Calculations on an isolated neutral N–Hg atom pair (head-on impact, CM-frame energies, lowest electronic state obtained) with scalar-relativistic PBE0 (remark: not checked against measurements) yield a minimum internuclear distance at a collision energy of 1000 eV of 0.4795 Å and a minimum internuclear distance at a collision energy of 3000 eV of 0.3208 Å. With scalar-relativistic PBE0, we obtain for an isolated pair of neutral Cl and Pd atoms (lowest electronic state found, head-on collision, by centre-of-mass energy) (remark: not checked against measurements) a minimum internuclear distance at a collision energy of 1 eV of 1.709 Å, a minimum internuclear distance at a collision energy of 3 eV of 1.633 Å, a minimum internuclear distance at a collision energy of 10 eV of 1.473 Å, a minimum internuclear distance at a collision energy of 30 eV of 1.265 Å, a minimum internuclear distance at a collision energy of 100 eV of 1.011 Å and a minimum internuclear distance at a collision energy of 300 eV of 0.795 Å. Calculations on an isolated neutral Ru–I atom pair (head-on impact, CM-frame energies, lowest electronic state obtained) with scalar-relativistic ωB97M-V (remark: not checked against measurements) yield a minimum internuclear distance at a collision energy of 1000 eV of 0.715 Å and a minimum internuclear distance at a collision energy of 3000 eV of 0.515 Å. Calculations on an isolated neutral Sc–Cs atom pair (head-on impact, CM-frame energies, lowest electronic state obtained) with scalar-relativistic CCSD(T) (remark: not checked against measurements) yield a minimum internuclear distance at a collision energy of 1 eV of 2.604 Å, a minimum internuclear distance at a collision energy of 3 eV of 2.223 Å, a minimum internuclear distance at a collision energy of 10 eV of 1.860 Å, a minimum internuclear distance at a collision energy of 30 eV of 1.530 Å, a minimum internuclear distance at a collision energy of 100 eV of 1.174 Å and a minimum internuclear distance at a collision energy of 300 eV of 0.884 Å.